Simulation summary

Formula	Space group	System	Theory	Remark	Result
Ti5CrRh4	P4/mmm	(110) surface, 4.2 Å film	HSE12	doubtful: it includes the strain energy of another functional's geometry	surface energy 2.20 J/m²
trigonal Pt2Ni2Cu2Al9	P-3m1, #164	Ga_{Al} (next to 6 Ni), 1-in-27 replacement	HSE06 hybrid DFT	-	electronic DOS in a window of about ±0.4 eV centered on the Fermi energy 0.172 states/eV per atom
tetragonal CuCo2Te4	I4_1/amd, #141	Sb_{Te}, 1-in-16 replacement	vdW-DF-cx	doubtful: it includes the strain energy of another functional's geometry	substitution energy 0.31 eV
(100) orthorhombic inverse perovskite Sr3SiO surface	-	10.6 Å thick film	HSE06 hybrid DFT	-	VBM depth below vacuum 1.99 eV